Computed values

MnPd3Pt2 (C2) by OFR2 (remark: not the ground state; doubtful: it includes the strain energy of another functional's geometry) → alloy formation enthalpy from the C2/m parent compounds MnPt5 and MnPd5 -30.63 meV per atom